Calculated properties

PBEsol gives L12 Ni3Ga a lowest optical phonon frequency at Γ (imaginary shown as negative) of 180.8 cm-1.
PBEsol gives Ge3Sb4 [#176] a lowest optical phonon frequency at Γ (imaginary shown as negative) of -59.05 cm-1.
PBEsol gives CsLaS2 [R-3m] (+3% biaxial strain in the (0001) plane, other dimensions held) a lowest optical phonon frequency at Γ (imaginary shown as negative) of 48.92 cm-1.
PBE+D3(BJ) gives WMoSe2Te2 [#156] ([1-100] axis strained uniaxially by -0.8%) a lowest optical phonon frequency at Γ (imaginary shown as negative) of 29.00 cm-1.
rev-vdW-DF2 gives cubic K3Bi [#225] a lowest optical phonon frequency at Γ (imaginary shown as negative) of 57.23 cm-1.
r2SCAN predicts that ScNiAs [#216] has a lowest optical phonon frequency at Γ (imaginary shown as negative) of 208.4 cm-1.
r2SCAN gives ScTlSe2 [#166] ([0001] axis strained uniaxially by -3.6%) a lowest optical phonon frequency at Γ (imaginary shown as negative) of 52.32 cm-1.
GFN1-xTB (tight binding) predicts that SiGe [#51] has a lowest optical phonon frequency at Γ (imaginary shown as negative) of 82.79 cm-1.
PW91 gives CrSi2 [#225] a lowest optical phonon frequency at Γ (imaginary shown as negative) of 249.8 cm-1.
PBEsol predicts that Ga7P6As [#8] has a lowest optical phonon frequency at Γ (imaginary shown as negative) of 70.40 cm-1.
SevenNet-l3i5 (machine-learned potential) gives GaAl3P2Sb2 [#115] a lowest optical phonon frequency at Γ (imaginary shown as negative) of 62.12 cm-1.
MACE-MPA-0 (machine-learned potential) gives Ni3Pd [#225] a lowest optical phonon frequency at Γ (imaginary shown as negative) of 157.1 cm-1.
GFN1-xTB (tight binding) predicts that Ga5N4As [R3m] has a lowest optical phonon frequency at Γ (imaginary shown as negative) of 35.62 cm-1.
PBEsol gives Ti2ZnSn [#47] a lowest optical phonon frequency at Γ (imaginary shown as negative) of 115.2 cm-1.
LDA gives WMo [Cmmm] (+2.4% biaxial strain in the (100) plane, other dimensions held) a lowest optical phonon frequency at Γ (imaginary shown as negative) of 132.1 cm-1.
SevenNet-l3i5 (machine-learned potential) predicts that TaSbO5 [Amm2] has a lowest optical phonon frequency at Γ (imaginary shown as negative) of 35.19 cm-1.